First-principles data

AgCuGeSe3 [Cc, No. 9], Ge-site vacancy, in the growth that favours it most; r2SCAN with HSE06 band edges (remark: further charges may be stable); E_f(q = 0, E_F = E_VBM): 2.20 eV; E_f(q = -2, E_F = E_VBM): 3.05 eV; E_f(q = -3, E_F = E_VBM): 4.09 eV